DFT results

Nb [Im-3m, #229], in shear on (110) along [1-11], other stresses relaxed | r2SCAN (remark: the structure may change to another form before the highest stress) | bond length d of the most stretched Nb–Nb pair at a shear strain of 17.5%: 3.086 Å | bond length d of the most stretched Nb–Nb pair at a shear strain of 21%: 3.122 Å | bond length d of the most stretched Nb–Nb pair at a shear strain of 22.8%: 3.137 Å | bond length d of the most stretched Nb–Nb pair at a shear strain of 24.5%: 3.148 Å
interstitial O in amorphous In-Zn-O with an In/Zn atomic ratio of 1/2, at a site where it rests at charge 0 as a peroxide ion, with O bonded to Zn at 2.00 Å, Zn at 2.07 Å, In at 2.24 Å, and O bonded to In at 2.19 Å, In at 2.51 Å, Fermi level at the conduction band minimum, against ½O2 | r2SCAN (remark: a learned potential made the glass; not checked against measurements, and a related check on crystals missed; a single hole may be bound too weakly; one site in one model; a lower form of another sort isn't counted; the holes would rather be in the valence band) | E_form, charge state -1: 0.40 eV